DFT results

Compound & Case & Functional & Shortest adsorbate–surface N–Zr distance [Å] \\
\hline
N atom adsorbed on bare ZrN(100) & coverage 0.73 per nm² & vdW-DF2 & 2.03 \\